- threefold-coordinated oxygen vacancy adjacent to Sn in HfO₂ at Δμ(O) = −1 eV: VASP (PBEsol, Makov-Payne) thermal trap depth of the first electron 1.80 eV, relaxation energy for the first trapped electron 1.35 eV, effective Hubbard U of the defect -0.512 eV, binding energy 0.393 eV